According to GFN1-xTB (tight binding), Al2GaInP4 (Cm) (under biaxial strain of -1.5% in the (001) plane) has an energy difference ΔE with respect to the unstrained lattice of 3.820 meV/atom and a mean in-plane stress σ∥ (positive = tensile) of -1.822 GPa.